DFT results

- Ga2AlAs3 (space group R3), Si substituting for Al (site 1 of 2), 1 in 8: N12 (remark: doubtful: it includes the strain energy of another functional's geometry) substitution energy E_sub 1.36 eV
- L10 AuCu (space group P4/mmm), Co substituting for Cu, 1 in 16: DFT (PBEsol) (remark: doubtful) substitution energy E_sub 0.96 eV
- L21 ErAg₂In: HSEsol net magnetization 0.77 μB per atom
- hexagonal FeGe (space group P6/mmm), (101̄1) surface, thickness t = 4.8 Å: PBEsol+SOC D(E) averaged from about 0.2 eV below to about 0.2 eV above E_F 0.649 states/eV per atom, maximum spin magnetic moment on a single atom 1.931 Bohr magnetons, maximum absolute site-resolved orbital moment m_orb 0.056 Bohr magnetons